DFT results

Calculations on CrFe4Co (space group #216) with PET-OMat-S (machine-learned potential) yield a ΔHf of 0.15 eV atom⁻¹.
With PET-MAD-S 1.6 (machine-learned potential), we obtain for InB4NAs4 (space group #160) a ΔHf of -0.13 eV atom⁻¹.
Calculations on CsInBr3 (space group #44) with PBEsol+D3(BJ) (remark: doubtful: it includes the strain energy of another functional's geometry) yield a ΔHf of -1.41 eV atom⁻¹.
With hybrid DFT (HSE06), we obtain for ordered Al0.5Ga0.5 (space group #8) a ΔHf of 0.12 eV atom⁻¹.